First-principles data

Q: What does HSE06 give for Al substituting for Mg (Al_Mg) in α-MgSO₄ (remark: further charges may be stable)?
A: The donor level (+/0) above E_v is 6.34 eV and the donor level (+/0) below E_c is 1.44 eV.